Computed values

gaseous Mo(CO)(NH3), name: ammine(carbonyl)molybdenum by G0W0@ωB97X-D3(BJ)//ωB97X-D3(BJ) (remark: not checked against measurements) -> ionisation energy of occupied level 13, counted from the highest, degenerate levels grouped 29.5 eV, ionisation energy of occupied level 14, counted from the highest, degenerate levels grouped 32.1 eV
a shorted capacitor of wurtzite Al0.67Sc0.33N (0001) between Mo(110) electrodes, 8 cation planes thick, ordered alloy with zigzag chains of the rarer cation, bcc Mo strained to fit the film, abrupt single-domain model, with Al in place of all the outermost cations at its top interface, polarized toward the top interface by r2SCAN+rVV10 (remark: the same calculation in HSE06 missed its lab check) -> n-type Schottky barrier with polarisation pointing away from the interface 0.93 eV, φ_Bn at the interface where P points from the film into the electrode 1.36 eV, p-type Schottky barrier with polarisation pointing away from the interface 2.34 eV, hole SBH at the interface on the head side of the polarization vector 1.92 eV